Computed values

Compound; Space group; System; Theory; E_strain [meV per atom]; ⟨σ_∥⟩ (tension positive) [GPa]
SrSbP; P4/nmm, no. 129; biaxially strained by +2.4% in the (001) plane; DFT (LDA); 12.67; 2.933
AlScO3; C2/m, no. 12; biaxially strained by -0.75% in the (001) plane; DFT (LDA); 1.343; -2.712